Calculated properties

| crystal | system | functional | remark | result |
|---|---|---|---|---|
| Rh(CH2CHCHCH2)Cp adsorbed on Rh(211) precovered with 11.2 H per nm² | lateral cell area: 1.78 nm² | rev-vdW-DF2 | this method missed its lab check on clean surfaces | formation energy (against Rh(CH2CHCHCH2)Cp(g)) -2.84 eV |
| N(CH3)2 adsorbed on (110)-oriented, Al/Ni-terminated NiAl after prior adsorption of 7.5 Cl atoms per nm² | lateral cell area: 0.94 nm² | r²SCAN+rVV10//rev-vdW-DF2 | the same calculation in rev-vdW-DF2 missed its lab check on clean surfaces | formation energy relative to CH4(g), NH3(g) and H2(g) 1.88 eV; ΔE_ads relative to the clean surface (positive = weaker adsorption) 0.18 eV |